{"formula": "Sn3Ni8", "sg": "C2/m", "xc": "SevenNet-0 (machine-learned potential)", "formation energy [eV/atom]": -0.19}
{"formula": "CdCaAs", "sg": "C2/m", "xc": "SCAN", "remark": "doubtful: it includes the strain energy of another functional's geometry", "formation energy [eV/atom]": -0.84}
{"formula": "W7Al", "sg": "P4/mmm", "xc": "RPA@r²SCAN", "formation energy [eV/atom]": 0.07}
{"formula": "AgI4", "sg": "C2/m", "xc": "rev-vdW-DF2", "formation energy [eV/atom]": -0.35}